Calculated properties

- the second intermediate in the aqueous cleavage of the Si-O bond of Si(OH)F2-OSiH3 (a cluster model of SiO2) by H3PO4, 6 further explicit waters, etchant at 1 mol/L, associative path; at this point: adduct: B3LYP-D4/C-PCM Si–O distance to the leaving group 1.930 Å
- first intermediate in the aqueous cleavage of the Si-O bond of SiF3-OSiH3 (a cluster model of SiO2) by acetic acid, 3 further explicit waters, etchant at 1 mol/L, associative path; at this point: adduct: B3LYP-D4/C-PCM Si–O distance to the leaving group 1.639 Å
- second transition state in the aqueous cleavage of the Si-O bond of Si(CF3)(OH)2-OSiH3 (a cluster model of a low-k film or a silane's monolayer) by acid hydrolysis with H3O⁺, 3 further explicit waters, etchant at 1 mol/L, associative path; at this point: H transfer: B3LYP-D4/C-PCM Si–O distance to the leaving group 1.809 Å, magnitude of the imaginary vibrational frequency 522 cm⁻¹
- second transition state in the aqueous cleavage of the Si-O bond of Si(OH)3-OH by acid hydrolysis with H3O⁺, 2 further explicit waters, etchant at 1 mol/L, associative path; at this point: Si-O breaks and H transfer: B3LYP-D4/C-PCM Si–O distance to the leaving group 2.089 Å, magnitude of the imaginary vibrational frequency 444 cm⁻¹
- the first intermediate in the aqueous cleavage of the Si-O bond of SiF3-OSiH3 (a cluster model of SiO2) by HF2⁻, 4 further explicit waters, etchant at 1 mol/L, associative path; at this point: adduct: B3LYP-D4/C-PCM Si–O distance to the leaving group 1.645 Å
- third transition state in the aqueous cleavage of the Si-O bond of SiH(OSiH3)2-OSiH3 (a cluster model of hydrogen silsesquioxane) by HF2⁻, 3 further explicit waters, etchant at 1 mol/L, associative path; at this point: Si-O breaks: B3LYP-D4/C-PCM Si–O distance to the leaving group 2.202 Å, magnitude of the imaginary vibrational frequency 69 cm⁻¹
- SiO2 model cluster Si(OH)3-OSi(OH)3 at the third transition state of its silicon–oxygen bond cleavage by HF in aqueous medium, 4 further explicit waters, etchant at 1 mol/L, associative path; at this point: Si-O breaks: B3LYP-D4/C-PCM Si–O distance to the leaving group 2.237 Å, magnitude of the imaginary vibrational frequency 121 cm⁻¹
- Mo (Im-3m, No. 229), substitutional-interstitial Si-O pair (Si on the Mo site), periodic simulation cell of 108 sites: r²SCAN d(Si–O) in the lowest-energy structure found 1.73 Å
- first transition state in the aqueous cleavage of the Si-O bond of Si(OH)3-OH by F⁻, 4 further explicit waters, etchant at 1 mol/L, associative path; at this point: Si-F forms: B3LYP-D4/C-PCM Si–O distance to the leaving group 1.661 Å, magnitude of the imaginary vibrational frequency 154 cm⁻¹, Si-F distance (forming bond) 2.144 Å, angle θ between the incipient bond and the bond to the leaving group (LG) 81 degrees
- the intermediate in the aqueous cleavage of the Si-O bond of Si(CH3)(OH)2-OH (a cluster model of a low-k organosilicate) by acid hydrolysis with H3O⁺, 3 further explicit waters, etchant at 1 mol/L, associative path; at this point: adduct: B3LYP-D4/C-PCM Si–O distance to the leaving group 1.874 Å
- the first intermediate in the aqueous cleavage of the Si-O bond of SiF-O at a corner of the prism Si6O9, on the edge between its two triangles, whose other corners bear H (a cluster model of SiO2) by HF2⁻, 3 further explicit waters, etchant at 1 mol/L, associative path; at this point: adduct: B3LYP-D4/C-PCM Si–O distance to the leaving group 1.672 Å
- first intermediate in the aqueous cleavage of the Si-O bond of Si(OSiH3)(OH)2-OH (a cluster model of SiO2) by HF with H3PO4, 3 further explicit waters, etchant at 1 mol/L, its parts already together, associative path; at this point: adduct: B3LYP-D4/C-PCM Si–O distance to the leaving group 1.694 Å, length of the new Si-F bond 1.744 Å, angle subtended at the central atom by the added group and the leaving group 89 degrees
- second transition state in the aqueous cleavage of the Si-O bond of Si-OH at a corner of the cage Si4O6, whose other corners bear H (a cluster model of SiO2) by water (helped by H3PO4), 3 further explicit waters, etchant at 1 mol/L, associative path; at this point: 2 H transfers: B3LYP-D4/C-PCM (remark: a structure keeps a stray imaginary mode) Si–O distance to the leaving group 1.653 Å, magnitude of the imaginary vibrational frequency 665 cm⁻¹
- the intermediate in the aqueous cleavage of the Si-O bond of Si(CH3)2(OH)-OSiH3 (a cluster model of a low-k organosilicate) by HO2⁻ (keeping its O-O bond), 3 further explicit waters, etchant at 1 mol/L, associative path; at this point: adduct: B3LYP-D4/C-PCM Si–O distance to the leaving group 1.821 Å
- the first intermediate in the aqueous cleavage of the Si-O bond of Si(OH)2F-OH by water (helped by H3PO4), 3 further explicit waters, etchant at 1 mol/L, associative path; at this point: adduct: B3LYP-D4/C-PCM Si–O distance to the leaving group 1.656 Å
- second activated complex formed as F⁻ breaks the Si–O bond of Si(OH)2F-OSiH3 (a cluster mimicking SiO2) in aqueous solution, 1 further explicit water, etchant at 1 mol/L, associative path; at this point: Si-O breaks and H transfer: B3LYP-D4/C-PCM Si–O distance to the leaving group 2.510 Å, magnitude of the imaginary vibrational frequency 154 cm⁻¹
- first TS for hydrolysing the Si-O bond of the Si(OH)2F-OSi(OH)3 cluster, a model of SiO2, in acid with H3O⁺ in water, 4 further explicit waters, etchant at 1 mol/L, associative path; at this point: Si-O forms: B3LYP-D4/C-PCM Si–O distance to the leaving group 1.621 Å, magnitude of the imaginary vibrational frequency 163 cm⁻¹, Si-O distance (forming bond) 2.281 Å, angle θ between the incipient bond and the bond to the leaving group (LG) 81 degrees
- the first transition state in the aqueous cleavage of the Si-O bond of Si(OH)F2-OSiH3 (a cluster model of SiO2) by water, 4 further explicit waters, in pure water, associative path; at this point: Si-O forms: B3LYP-D4/C-PCM Si–O distance to the leaving group 1.620 Å, magnitude of the imaginary vibrational frequency 123 cm⁻¹, Si-O distance (forming bond) 2.189 Å, angle θ between the incipient bond and the bond to the leaving group (LG) 83 degrees
- fourth transition state in the aqueous cleavage of the Si-O bond of Si(NH2)3-OSiH3 (a cluster model of silicon oxynitride) by HF2⁻ with NH4⁺, 3 further explicit waters, etchant at 1 mol/L, its parts already together, associative path; at this point: Si-O breaks and H transfer: B3LYP-D4/C-PCM Si–O distance to the leaving group 2.812 Å, magnitude of the imaginary vibrational frequency 53 cm⁻¹
- intermediate of the gas-phase ligand exchange Pt(acac)2 + SiH(CH3)3 → PtH(acac) + Si(CH3)3(OC(CH3)(CHC(CH3)(O))), singlet, whose only reacting bonds are the old Pt-O and the new Pt-H; acac: acetylacetonate: ωB97X-D3(BJ) r_Si–O (bond formed during the reaction) 2.97 Å, MBO of the Si–O bond that forms in the reaction 0.05
- second intermediate in the aqueous cleavage of the Si-O bond of Si(OSiH3)F2-OSiH3 (a cluster model of SiO2) by acid hydrolysis with H3O⁺, 4 further explicit waters, etchant at 1 mol/L, associative path; at this point: adduct: B3LYP-D4/C-PCM Si–O distance to the leaving group 1.867 Å
- third intermediate in the aqueous cleavage of the Si-O bond of Si(OSiH3)3-OH (a cluster model of SiO2) by water (helped by ethylenediamine), 3 further explicit waters, etchant at 1 mol/L, associative path; at this point: adduct: B3LYP-D4/C-PCM Si–O distance to the leaving group 1.890 Å
- third transition state in the aqueous cleavage of the Si-O bond of SiF3-OAl(OH)3⁻ (a cluster model of a silicate of Al) by HF2⁻, 3 further explicit waters, etchant at 1 mol/L, associative path; at this point: H transfer: B3LYP-D4/C-PCM (remark: continuum solvation is poor at so high a charge) Si–O distance to the leaving group 1.797 Å, magnitude of the imaginary vibrational frequency 558 cm⁻¹
- gas-phase transition state leading from Si(CH3)3(OCH3) + SiCl(OSiH3)3 to SiCl(CH3)3 + Si(OCH3)(OSiH3)3, singlet path; second reactant: a molecular model of a chloride; surface modeled: silica: ωB97X-D3(BJ) Si-O distance (forming bond) 1.68 Å, Mayer bond order of the forming Si-O bond 0.93
- second intermediate in the aqueous cleavage of the Si-O bond of Si(OH)F2-OH by HF2⁻, 3 further explicit waters, etchant at 1 mol/L, associative path; at this point: adduct: B3LYP-D4/C-PCM Si–O distance to the leaving group 1.628 Å
- gas-phase reaction Si(OCH3)3(CH2CH2CH3) + cyclo[NHSiH2NHSiH2] → Si(OCH3)2(CH2CH2CH3)(NHSiH2NHSiH2OCH3), second reactant: a molecular model of a silazane ring of two Si; surface modeled: silicon nitride: ωB97X-D3(BJ) reacting Si-O bond length in reactant 1 1.64 Å, Mayer bond index for the Si-O bond that reacts in the first reactant 1.21, Hirshfeld charge q_Si in reactant 1 0.51 e
- the fourth intermediate in the aqueous cleavage of the Si-O bond of Si(NH2)2(OH)-OSiH3 (a cluster model of silicon oxynitride) by water (helped by NH3), 3 further explicit waters, etchant at 1 mol/L, associative path; at this point: adduct: B3LYP-D4/C-PCM Si–O distance to the leaving group 1.655 Å
- an intermediate of the gas-phase ligand exchange Rh(C2H4)2(acac) + SiH3N(CH3)2 → Rh(N(CH3)2)(C2H4)2 + SiH3OC(CH3)(CHC(CH3)(O)), singlet, with both the old and the new bonds; acac: acetylacetonate: ωB97X-D3(BJ) r_Si–O (bond formed during the reaction) 1.91 Å, MBO of the Si–O bond that forms in the reaction 0.78
- encounter complex in the gas-phase protolytic reaction of Si(OCH3)4 with HCOOH yielding Si(OCH3)3(OCHO) and CH3OH, calculated as a singlet: ωB97X-D3(BJ) Si–O separation for the bond that undergoes scission in the reaction 1.65 Å, Mayer bond order for the silicon–oxygen bond that undergoes cleavage in the reaction 1.08, H–O separation for the bond that undergoes scission in the reaction 1.00 Å, Mayer bond order for the hydrogen–oxygen bond that undergoes cleavage in the reaction 0.91, r_Si–O (bond formed during the reaction) 3.79 Å, MBO of the Si–O bond that forms in the reaction 0.00
- second transition state in the aqueous cleavage of the Si-O bond of Si(OH)3-OSn(OH)3 (a cluster model of a silicate of Sn) by water, 3 further explicit waters, in pure water, associative path; at this point: H transfer: B3LYP-D4/C-PCM Si–O distance to the leaving group 1.722 Å, magnitude of the imaginary vibrational frequency 516 cm⁻¹
- product complex of the gas-phase ligand exchange Pt(acac)2 + SiH2Cl2 → PtH(acac) + SiHCl2OC(CH3)(CHC(CH3)(O)), singlet; acac: acetylacetonate: ωB97X-D3(BJ) r_Si–O (bond formed during the reaction) 1.73 Å, MBO of the Si–O bond that forms in the reaction 1.66
- intermediate in the aqueous cleavage of the Si-O bond of SiH(SiH3)2-OH (a cluster model of silicon) by OH⁻, 3 further explicit waters, etchant at 1 mol/L, associative path; at this point: adduct: B3LYP-D4/C-PCM Si–O distance to the leaving group 1.860 Å